BaLaCu$_4$ (space group P6/mmm); DFT-r2SCAN; density 6.50 g/cm³; energy above competing phases 30 meV/atom; cohesive energy 3.68 eV/atom; states at Fermi level 0.63 per eV per atom
Ni$_2$Pd$_6$CuAu$_3$Al$_6$ (space group Cm); DFT-r2SCAN; density 10.18 g/cm³; energy above competing phases 68 meV/atom; cohesive energy 4.45 eV/atom; states at Fermi level 0.32 per eV per atom
MgB$_{12}$H$_{12}$ (space group R$\bar{3}$); DFT-r2SCAN; density 1.16 g/cm³; energy above competing phases -123 meV/atom; cohesive energy 4.43 eV/atom
Pt$_9$Al (space group P$\bar{6}$2m); DFT-r2SCAN; density 19.59 g/cm³; energy above competing phases 33 meV/atom; cohesive energy 5.74 eV/atom; states at Fermi level 1.26 per eV per atom
B$_2$O$_4$Zn (space group I$\bar{4}$); DFT-r2SCAN; density 4.32 g/cm³; energy above competing phases 38 meV/atom; cohesive energy 5.92 eV/atom [measured: B2O4Zn (phase not stated): density 4.2 g/cm³ (single crystal)]
Ta$_{18}$N$_{17}$ (space group P$\bar{6}$m2); DFT-r2SCAN; density 14.98 g/cm³; energy above competing phases 106 meV/atom; cohesive energy 7.64 eV/atom; states at Fermi level 0.20 per eV per atom
Li2Ca(CO3)2·2H2O (space group P21/c); r2SCAN+rVV10; density 2.23 g/cm³; energy above competing phases 35 meV/atom; cohesive energy 4.92 eV/atom
LiCuCdSiSe2S2 (space group Pc); r2SCAN+rVV10; density 4.26 g/cm³; energy above competing phases 18 meV/atom; cohesive energy 3.72 eV/atom
GaMo7Si15PO48 (space group P1); r2SCAN+U; density 3.83 g/cm³
Rb$_3$Bi$_7$O$_9$Te$_3$ (space group P6$_3$); DFT-r2SCAN; density 5.75 g/cm³; energy above competing phases 25 meV/atom; cohesive energy 3.47 eV/atom
Hf$_5$Pb$_2$B$_8$ (space group P$\bar{6}$m2); DFT-r2SCAN; density 11.72 g/cm³; energy above competing phases 50 meV/atom; cohesive energy 6.63 eV/atom; states at Fermi level 0.26 per eV per atom
CoNi3 (space group P-3m1); DFT-r2SCAN; density 9.24 g/cm³; energy above competing phases 14 meV/atom; cohesive energy 4.67 eV/atom; states at Fermi level 0.97 per eV per atom
HfInB (space group C2/m); r2SCAN+rVV10; density 10.50 g/cm³; cohesive energy 5.82 eV/atom; states at Fermi level 0.428 per eV per atom
Tl$_2$CaSe$_2$ (space group P$\bar{3}$m1); rev-vdW-DF2; density 6.60 g/cm³; energy above competing phases 18 meV/atom
Hf$_2$SbN (space group P6$_3$/mmc); DFT-r2SCAN; density 12.16 g/cm³; energy above competing phases 197 meV/atom; cohesive energy 6.09 eV/atom; states at Fermi level 0.40 per eV per atom
pyroxmangite (MnSiO$_3$); r2SCAN+U; density 3.75 g/cm³; energy above competing phases -5 meV/atom [measured: MnSiO3 (rhodonite, triclinic, P-1): density 3.72 g/cm³]